Formula & Space group & Case & lab value & Method & Remark & Electron effective mass m* [mₑ] \\
\hline
CS2 & P42/mnm & at 6 GPa & - & r2SCAN+D3(BJ) & - & 0.69 \\
triclinic C12H10P2Te2 & P1, no. 1 & at a pressure of 4 GPa & - & rVV10 & - & 2.03 \\
monoclinic Li3O4V & P2/c, no. 13 & -1% [010] uniaxial strain & - & GGA-PBEsol & - & 3.23 \\
trigonal Hf2SSe5Sn & P3m1, no. 156 & (0001) plane strained biaxially by -1% & - & DFT-LDA & doubtful: the gap is so narrow that the bands may be inverted & 0.39 \\
tetragonal O6Pb3Sc2 & I4/mmm, no. 139 & - & - & mBJ & - & 0.50 \\
trigonal Al5As3InP3 & P3m1, no. 156 & -2.25% strain along the [11-20] axis, no transverse cell relaxation & - & HSE & doubtful & 0.32 \\
monoclinic CsGeH & P21/m, no. 11 & - & - & r²SCAN & - & 0.21 \\
tetragonal Ag2LiSe4Ta & I-4, no. 82 & -3% [100] uniaxial strain & - & r²SCAN & doubtful & 0.77 \\
triclinic C5H3ClN2O2 & P1, no. 1 & at a pressure of 4 GPa & - & DFT-LDA & - & 1.38 \\
33R-SiC & R3m & at 4 GPa & SiC (α, wurtzite, P63mc) at ambient pressure: electron mass 0.6 m_e & r²SCAN & - & 0.46 \\
NaGaW2O8 & P-3m1 & - & - & DFT-LDA & - & 2.08 \\
Ga6AlInAs7Sb & Cm & -1.5% uniaxial strain along [001] & - & r²SCAN & - & 0.06 \\
tetragonal Cd2Pb3S5 & I4/mmm, no. 139 & (100) plane strained biaxially by -1.5% & - & HSE & - & 0.23 \\
tetragonal AgHRaS & P4/nmm, no. 129 & - & - & GGA-PBEsol & - & 0.22 \\
C2I4O2Pt2 & C2/c & -0.75% biaxial strain in the (001) plane & - & rVV10 & doubtful & 1.50 \\
monoclinic O4TiZr & P2/c, no. 13 & (010) plane strained biaxially by -3% & - & r²SCAN & - & 2.17 \\
AlGaTe2 & Cm & - & - & HSE06+D3 & doubtful & 0.28 \\
triclinic C7H3ClN2O2 & P-1, no. 2 & at a pressure of 6 GPa & - & HSE06+D3(BJ) & - & 3.17 \\
triclinic CdCu4S4Se4Si2Zn & P1, no. 1 & -1% [010] uniaxial strain & - & GGA-PBEsol & - & 0.13 \\
Cd6S2Se3Te & Pm & - & - & PBEsol+D3 & - & 0.06 \\
monoclinic C29H23OP & Cc, no. 9 & at a pressure of 2 GPa & - & rVV10 & doubtful & 4.53 \\
trigonal Ag3AlGa2S6 & P31c, no. 159 & +2.4% strain along the [11-20] axis, no transverse cell relaxation & - & SG4 & doubtful: the result may have an error that comes from the set-up or the analysis & 0.13 \\
Hf2CN4 & P-3m1 & +3% biaxial strain in the (0001) plane & - & DFT-LDA & - & 1.12 \\
h-BN & - & (0001) plane strained biaxially by -1.5% & - & r2SCAN+rVV10 & - & 0.54 \\